[r²SCAN+rVV10] tetragonal Ge1 La1 Ni1 in I4_1md, No. 109: volume per atom = 20.9 A^3/atom
[HSE06] monoclinic Br3 Cd1 Cl1 K2 in Cm, No. 8: volume per atom = 32.4 A^3/atom
[HSE06] tetragonal Mn1 Sn1 Tl1 in I4mm, No. 107 (remark: doubtful: it relaxed to a cell whose proportions differ from the given one's by over 8%): volume per atom = 24.7 A^3/atom
[r²SCAN] rhombohedral Cd1 Pb6 S1 Te6 in R3m, No. 160: volume per atom = 32.6 A^3/atom
[PBEsol] tetragonal Ag1 Ca1 La1 Mg1 in P4mm, No. 99: volume per atom = 27.5 A^3/atom
[r²SCAN] stannite Cu2CdSnS4 in I-42m: volume per atom = 21.2 A^3/atom
[optB88-vdW] triclinic Ca1 Cl4 in P-1, No. 2: volume per atom = 25.7 A^3/atom
[SevenNet-l3i5 (machine-learned potential)] rhombohedral Au1 F6 Lu1 in R-3, No. 148 (remark: doubtful: it relaxed to a cell whose proportions differ from the given one's by over 8%): volume per atom = 15.6 A^3/atom
[PET-OMat-S (machine-learned potential)] orthorhombic Mo2 Sb1 Ti1 in Ama2, No. 40: volume per atom = 16.8 A^3/atom
[r²SCAN+D3(BJ)] tetragonal ordered Sr0.25Ca0.75S in P4/mmm, No. 123: volume per atom = 23.9 A^3/atom
[optB86b-vdW] rhombohedral Al1 Ge1 Te2 in R-3m, No. 166: volume per atom = 25.7 A^3/atom
[LAK] BaN3Cl in P21/m: volume per atom = 19.7 A^3/atom